{"compound": "LiMn3Fe2S6", "space_group": "C2", "method": "r2SCAN", "density [g cm⁻³]": 3.25, "energy of cohesion [eV atom⁻¹]": 4.15, "electronic DOS g(E_F) [per eV per atom]": 0.20}
{"compound": "monoclinic Rb₃LuI₆", "space_group": "C2, monoclinic", "method": "r2SCAN+rVV10", "density [g cm⁻³]": 3.94, "energy of cohesion [eV atom⁻¹]": 3.19}
{"compound": "Mo9P", "space_group": "Cmcm", "method": "PBE", "density [g cm⁻³]": 9.61, "decomposition energy ΔE_d (compound minus competing phases) [meV per atom]": 84, "energy of cohesion [eV atom⁻¹]": 6.09, "electronic DOS g(E_F) [per eV per atom]": 0.68}
{"compound": "KTlPb2S3", "space_group": "P21/m", "method": "r2SCAN+rVV10", "density [g cm⁻³]": 6.22, "energy of cohesion [eV atom⁻¹]": 3.43}
{"compound": "monoclinic Ta₂Ni₃Ir₂Pt", "space_group": "Pm, monoclinic", "method": "r2SCAN", "density [g cm⁻³]": 16.96, "energy of cohesion [eV atom⁻¹]": 6.78, "electronic DOS g(E_F) [per eV per atom]": 0.368}
{"compound": "Tl2SeCl4", "space_group": "P4/mmm", "method": "r2SCAN+rVV10", "density [g cm⁻³]": 4.93, "decomposition energy ΔE_d (compound minus competing phases) [meV per atom]": 75, "energy of cohesion [eV atom⁻¹]": 2.66}
{"compound": "monoclinic KNiO", "space_group": "C2/m, monoclinic", "method": "r2SCAN+rVV10", "density [g cm⁻³]": 3.06, "energy of cohesion [eV atom⁻¹]": 3.84}
{"compound": "rhombohedral La₂CoMnO₆", "space_group": "R-3, rhombohedral", "method": "r2SCAN+U", "density [g cm⁻³]": 6.86, "decomposition energy ΔE_d (compound minus competing phases) [meV per atom]": -34}
{"compound": "Sr2Ir2Zn", "space_group": "Immm", "method": "r2SCAN", "density [g cm⁻³]": 9.13, "energy of cohesion [eV atom⁻¹]": 4.22, "electronic DOS g(E_F) [per eV per atom]": 0.45}
{"compound": "LiNbO3-type MgTiO₃", "space_group": "R3c, rhombohedral", "measured": "MgTiO3 (R-3): density = 3.91 g/cm³ (single crystal, synthetic crystals, specific gravity)", "method": "r2SCAN+rVV10", "density [g cm⁻³]": 3.95, "decomposition energy ΔE_d (compound minus competing phases) [meV per atom]": 21, "energy of cohesion [eV atom⁻¹]": 6.33}
{"compound": "monoclinic Nd₄N₂S₃", "space_group": "C2/m, monoclinic", "method": "PBE", "density [g cm⁻³]": 5.37, "decomposition energy ΔE_d (compound minus competing phases) [meV per atom]": -35}
{"compound": "orthorhombic Th₃Ir₃Pd₂", "space_group": "Cmcm, orthorhombic", "method": "PBE", "density [g cm⁻³]": 14.50, "decomposition energy ΔE_d (compound minus competing phases) [meV per atom]": 8, "energy of cohesion [eV atom⁻¹]": 6.96, "electronic DOS g(E_F) [per eV per atom]": 0.43}
{"compound": "monoclinic As₄S₄", "space_group": "C2/c, monoclinic", "measured": "As4S4 (realgar, P21/c): density = 3.59 g/cm³ (298 K, X-ray cell volume)", "method": "r2SCAN+D4", "density [g cm⁻³]": 3.50, "decomposition energy ΔE_d (compound minus competing phases) [meV per atom]": -7}
{"compound": "cubic LiCo₃Rh₄", "space_group": "Im-3m, cubic", "method": "r2SCAN", "density [g cm⁻³]": 9.68, "decomposition energy ΔE_d (compound minus competing phases) [meV per atom]": 7, "energy of cohesion [eV atom⁻¹]": 4.76, "electronic DOS g(E_F) [per eV per atom]": 0.58}
{"compound": "monoclinic EuBeSbO₅", "space_group": "C2/c, monoclinic", "method": "r2SCAN", "density [g cm⁻³]": 6.48, "decomposition energy ΔE_d (compound minus competing phases) [meV per atom]": 60, "energy of cohesion [eV atom⁻¹]": 5.27}
{"compound": "rhombohedral As₄Te₃", "space_group": "R-3m, rhombohedral", "method": "r2SCAN+rVV10", "density [g cm⁻³]": 6.63, "energy of cohesion [eV atom⁻¹]": 2.70, "electronic DOS g(E_F) [per eV per atom]": 0.41}